r2SCAN+rVV10 run on ordered Mg₀.₅Zn₀.₅Se [P4̄m2], Cu at the Zn position, ordered phase of the alloy finished: nearest-neighbour Cu–Se distance, charge state +1 = 2.41 Å, displacement of Cu from the lattice site in charge state +1 = 0.02 Å